DFT-LDA predicts that orthorhombic Y4AsSb2Se [Imma] (Imma-type order, 46% pairs of dissimilar atoms) (remark: doubtful: it includes the strain energy of another functional's geometry) has a ΔE relative to the P2/m configuration of -0.117 meV per atom.
HSE06 hybrid DFT predicts that triclinic ordered Sr2AsCl0.5Br0.5 [P-1] (P-1-type ordering) has a ΔE relative to the P2/m configuration of -0.263 meV per atom.
HSE06 hybrid DFT predicts that BaSrCaPbSe4 [P-1] (P-1 order) has a ΔE relative to the P2/m configuration of -11.88 meV per atom.
MACE-MPA-0 (machine-learned potential) gives orthorhombic CrV2TiN4 [Cmmm] a ΔE relative to the P2/m configuration of 14.08 meV per atom.